YScAlIn3Te6 (space group C2, No. 5), C2 order with 47% unlike pairs by PET-OMat-S (machine-learned potential) => volume 33 Å³/atom
HfRh5 (space group Cmmm), at 4 GPa by PBEsol => calculated band gap 0.0 eV